Computed values

Q: What does r2SCAN+rVV10 give for the etch step (*Ge)GeHF2 + HF(g) + H2O(g) → *GeH + GeHF3(g) + H2O(g) (HF breaking the last Ge-Ge back bond, with H2O as the proton's relay) on Ge(111), with one H on each top Ge atom (1.25 nm² cell) (remark: not checked against measurements)?
A: The ΔE<sub>ads</sub> of the co-adsorbed reactant pair (negative if favorable) is -1.03 eV, the E<sub>rxn</sub> (non-interacting products minus non-interacting reactants) is 0.08 eV, the adsorbed product complex energy with respect to the isolated reactants is -0.36 eV and the total desorption energy of the two gaseous products is 0.44 eV.

Task: estimate the rev-vdW-DF2//r2SCAN+rVV10 result for the etch step (*Si)2(*SiH)SiH + H2O(g) + H2O(g) → (*Si)2SiH(OH) + *SiH2 + H2O(g) (H2O breaking the Si-Si dimer bond, with a second H2O as the proton's relay) on silicon (100)-(2×1) with a single hydrogen on each dimer atom (1.18 nm² cell) (remark: not checked against measurements).
Answer: pre-reaction coadsorption energy of both molecules, negative when bound -0.56 eV

Q: What does HSE06-D3(BJ)//r2SCAN+rVV10 with a ωB97M-V cluster correction give for the etch step (*O)SiCl3 + HCl(g) + H2O(g) → *OH + H2O(g) + SiCl4(g) (HCl breaking the last Si-O back bond, with H2O as the proton's relay; once the site has reacted with 1 HCl) on α-quartz SiO2(0001) with 9.7 geminal silanols per nm² (1.44 nm² cell) (remark: not checked against measurements; a proton is already shared or passed in the adsorbed state)?
A: The ΔE<sub>ads</sub> of the co-adsorbed reactant pair (negative if favorable) is -1.00 eV.

Q: What does HSE06-D3(BJ)//r2SCAN+rVV10 give for the etch step (*N)2GeF2 + HF(g) + H2O(g) → (*N)GeF3···*NH + H2O(g) (HF adding across the Ge-N back bond, with H2O as the proton's relay; once the site has reacted with 1 HF; Ge in place of the reacting Si atom; the site also has a dative bond to *NH2) on β-Si<sub>3</sub>N<sub>4</sub>(0001) with NH<sub>2</sub> and NH coverages of 6.0 and 6.0 nm⁻² (1.50 nm² cell) (remark: not checked against measurements)?
A: The ΔE<sub>ads</sub> of the co-adsorbed reactant pair (negative if favorable) is -1.49 eV.

Task: estimate the r2SCAN+rVV10 result for the etch step (*Ge)(*Si)Si(OH)2 + H2O(g) + H2O(g) → (*Si)Si(OH)3 + *GeH + H2O(g) (H2O breaking the Si-Ge back bond, with a second H2O as the proton's relay; once the site has reacted with 1 H2O) on Si0.5Ge0.5(100)-(2×1), with one H on each dimer atom (at the Si that starts bonded to O at 1.64, O at 1.65, Si at 2.36 and Ge at 2.40 Å, whose 2.40 Å bond breaks, 1.22 nm² cell) (remark: not checked against measurements; one random arrangement of the alloy).
Answer: ΔE<sub>ads</sub> of the co-adsorbed reactant pair (negative if favorable) -1.10 eV, E<sub>rxn</sub> (non-interacting products minus non-interacting reactants) -0.70 eV, adsorbed product complex energy with respect to the isolated reactants -1.04 eV and energy required to desorb the volatile reaction product 0.35 eV